Computed values

When LaCoSiP (P4/nmm) is calculated with PET-OMat-S (machine-learned potential) (remark: without LO-TO splitting), the top optical phonon is 446 cm-1.
When Hg$_4$MnSe$_4$Te (I$\bar{4}$) is calculated with BEEF-vdW, the net moment is 0.5 μB/atom.
When NaTlO (Pmmn) is calculated with DFT (PBEsol), the volume is 19 Å³/atom.
We ran rev-vdW-DF2 on Mg$_2$CdGeS$_4$ (Cm) and found that its volume is 19 Å³/atom.